DFT results

Within HSE, trigonal B1 Br1 O3 Pb2 (P321) is found to have a K_HSE06 of 31 GPa, an elastic shear modulus μ at the HSE06 level of 14 GPa and an E (HSE06) of 37 GPa.